Simulation summary

Within r²SCAN+U, CrInO₃ in R3̄ is found to have a volume of 11.2 A^3/atom.
CaY2Ru in P4/mmm was studied in DFT-r2SCAN, where its volume equals 28.6 A^3/atom.
Within r²SCAN+rVV10, PuMnBa₂Se₅ in Cmc2₁ is found to have a volume of 29.2 A^3/atom.
Al₆ZnPdBa₂ in R3̄m was studied in DFT-r2SCAN, where its volume equals 23.5 A^3/atom.
Within r²SCAN+rVV10, Na3MnCr2Te6 in C2/m is found to have a volume of 26.1 A^3/atom.
Within DFT-r2SCAN, RhNiLaSi₂ in I4̄m2 is found to have a volume of 17.0 A^3/atom.
Within DFT-r2SCAN, NiZrAs in P6₃/mmc is found to have a volume of 15.9 A^3/atom.
C8H5BrN4 in P21/c was studied in r²SCAN+rVV10, where its volume equals 10.9 A^3/atom.
Within DFT-r2SCAN, PuLaBaO₆ in P3̄1c is found to have a volume of 18.3 A^3/atom.
HgEuBaTe₃ in Cmcm was studied in r²SCAN+rVV10, where its volume equals 35.0 A^3/atom.
Within r²SCAN+U, V₄O₃F₉ in P1 is found to have a volume of 12.6 A^3/atom.
Within DFT-r2SCAN, SnGa₆Zn₂ in C2/m is found to have a volume of 18.6 A^3/atom.